At the r²SCAN+rVV10//rev-vdW-DF2 level, SiH3SiH2(ad) on a Mo(110) slab preloaded with 2.3 acac ligands per nm² (1.75 nm² cell, acac: acetylacetonate) (remark: the same calculation in rev-vdW-DF2 missed its lab check on clean surfaces; an adsorbed state may be short-lived; the layer has a lower arrangement that the search missed; the clean surface's cell may differ in width) shows an adsorption energy relative to that on the clean surface (positive = destabilized) of 0.00 eV.
At the PBEsol at r²SCAN's lattice level, N on O's site next to a vacancy of O in HfSiO4 [I41/amd] (charge +3, C1 symmetry, local vibrational mode: the highest of 2, an asymmetric O-N-Si stretch, in a phonon gap) (remark: its lab check passed, but had no case like this) shows a harmonic vibrational frequency of 777 cm⁻¹.
At the HSE06 level, Al-on-Hf substitutional defect near the amorphous HfO2/amorphous Al2O3 heterointerface (5.5 Å deep in the a-HfO2 layer measured from interface 2, bonded to 6 O) (remark: one site in one model; a metastable level; involves a charge at which the stack's own anions bond to each other; this method missed its lab check) shows an ε(+1/0) − E_VBM, a-HfO2 of 1.40 eV, a trap level (+1/0) below E_C of a-HfO2 of 4.15 eV, an ε(+1/0) − E_VBM, a-Al2O3 of 1.14 eV and a trap level (+1/0) below E_C of a-Al2O3 of 4.30 eV.
According to r2SCAN, the Sc–B complex (Sc(Ga)–B(Ga)) in alpha-gallium mononitride (ground-state structure at each charge state q) (remark: not checked against measurements) has a min eig(P_ij), elastic dipole tensor, q = +1, E_F − E_VBM = 0 (positive for expansion) of -6.9 eV, a middle principal elastic dipole moment at charge +1, Fermi level at VBM (sign convention: positive expands the crystal) of -3.2 eV and a largest principal value of the elastic dipole tensor in charge state +1 with the Fermi level at the VBM (positive for lattice expansion) of 7.8 eV.
According to LAK ΔSCF on r²SCAN geometries, the O atom (of those within 4 Å) whose 1s level changes most at an O vacancy holding one H (charge -1; with two electrons trapped on metals) in amorphous In-Ga oxide (In:Ga = 3:1) (remark: not checked against measurements; a learned potential made the glass; without the cell's charged background, about 0.2 eV higher per unit of positive charge; most sites may ionize in a larger cell; some sites aren't minima in HSE06; some sites include a lasting rearrangement of the glass; most sites are probably less stable than at charge +1) has an O 1s core-level shift (CLS) averaged over 18 sites and referenced to the mean O binding energy in the defect-free film of -0.30 eV, a lowest O 1s core-level shift among 18 sites, relative to the mean O 1s binding energy of the defect-free film of -0.90 eV, a ΔBE(O 1s) relative to the O mean in the defect-free film (max of 18 sites) of 0.51 eV, an O 1s core-level binding energy shift relative to the O average in the defect-free film, averaged over the 5 sites bonded to 2 In and 1 Ga of -0.12 eV, an average O 1s binding energy shift of the 7 O atoms coordinated by 3 In, with respect to the O average in the defect-free film of -0.66 eV and an O 1s core-level binding energy shift relative to the O average in the defect-free film, averaged over the 3 sites bonded to 3 In and 1 Ga of -0.08 eV.
At the ωB97M-V with measured sublimation enthalpies and rev-vdW-DF2's formation energy of the solid level, the reaction Co(CH2CHCH2)(CO)3(g) + Si2Cl6(g) + 2 H2(g) → CoSi2(s) + 3/2 C2H2(g) + 3 CO(g) + 6 HCl(g) (remark: this method missed its lab check) shows a 298 K reaction enthalpy of 6.07 eV.
According to r2SCAN, O interstitial in amorphous In-Ga-Zn-O (In:Ga:Zn = 2:1:3) (remark: a learned potential made the glass; not checked against measurements; it may sooner change its charge at some sites; a lower hop is often missed; the sites that gave a value needn't be typical) has a standard deviation over sites of the lowest single-hop barrier (charge -2, the spare oxide ion moves on) of 0.46 eV.
At the ωB97M-V//ωB97X-D3(BJ) level, the gas-phase channel SiCl3(NiPr2)⁺ → SiCl3 + NiPr2⁺ (rearranged structure) (remark: not checked against measurements) shows an energy change on dissociation at 0 K of 0.55 eV.